TaNb5As2P4 (space group P1) was studied in PET-MAD-S 1.6 (machine-learned potential), where its formation enthalpy equals -0.98 eV/atom.
AlScN2 (space group #156) was studied in DD-PBE0, where its theoretical band-gap energy equals 4.49 eV.
CsCO3 (space group R-3c) was studied in DFT-PBEsol, where its c44 equals 4.48 GPa, its Hill-averaged Poisson ratio equals 0.376, its longitudinal wave velocity of the polycrystalline aggregate equals 2.514 km/s, its isotropic aggregate V_S equals 1.122 km/s and its Debye characteristic temperature from elastic data equals 132.2 K.
Ag2BaS2 (space group #141) was studied in DFT-HSE06, where its theoretical band-gap energy equals 3.16 eV.
BaLi2AsP (space group #107) was studied in PBEsol on HSE06 bands+SOC, where its directionally averaged electron mobility at 300 K equals 79.61 cm²/(V s), its μ_e in the basal plane at 300 K equals 57.25 cm²/(V s), its mobility of electrons parallel to the c axis at T = 300 K equals 124.3 cm²/(V s), its 300 K hole mobility μ_p, avg. over crystal directions equals 42.75 cm²/(V s), its in-plane (ab) hole mobility at 300 K equals 34.09 cm²/(V s) and its μ_h (∥ c, 300 K) equals 60.07 cm²/(V s).
SnSTe (space group #12) (ε_biax = +0.8% in the (100) plane) was studied in r2SCAN+rVV10, where its longest Sn bond length in the first coordination shell equals 2.911 Å and its out-of-plane strain ε_⊥ for the (100) orientation equals -0.781 %.
half-Heusler PtTiGe was studied in DFT-PBEsol (remark: without LO-TO splitting), where its maximum zone-center phonon frequency (no LO-TO splitting) equals 247 cm⁻¹.
Within DFT (LDA), SrTiPt (space group P4/nmm) is found to have a volume of 23.2 Å3/atom.
GeIBr2 (space group C2/m) (at 2 GPa) was studied in RS-DDH, where its theoretical E_g (direct) equals 3.935 eV.
Ti3NbC4 (space group R-3m) was studied in r2SCAN-L, where its average DOS within approximately ±0.2 eV of the Fermi level equals 0.255 states/eV per atom.
Within AM05+SOC, Ga4InIrY (space group #123) is found to have an average DOS within approximately ±0.2 eV of the Fermi level of 0.276 states/eV per atom.
Within WC, Al4AgSi (space group #141) is found to have an average DOS within approximately ±0.4 eV of the Fermi level of 0.319 states/eV per atom.
Within DFT-PBEsol, Ga3Al2N5 (space group #44) is found to have a bulk elastic modulus of 194 GPa.
Within DFT-r2SCAN, BiMoN3 (space group Cmcm) is found to have a volume of 14.6 Å3/atom.
PbSr3S4 (space group #221) was studied in DFT (LDA), where its Hill shear modulus equals 35.28 GPa, its polycrystalline Young's modulus (Hill) equals 88.65 GPa, its enthalpy of mixing ΔH_mix from the Fm-3m end members PbS and SrS equals -12.21 meV per atom, its Hill-averaged Poisson ratio equals 0.256, its longitudinal wave velocity of the polycrystalline aggregate equals 4.733 km/s and its isotropic aggregate V_S equals 2.709 km/s.
AlIn3P2Sb2 (space group #156) was studied in DFT-r2SCAN, where its minimum optical phonon frequency ω_min at the Γ point (imaginary modes negative) equals 33.09 cm⁻¹.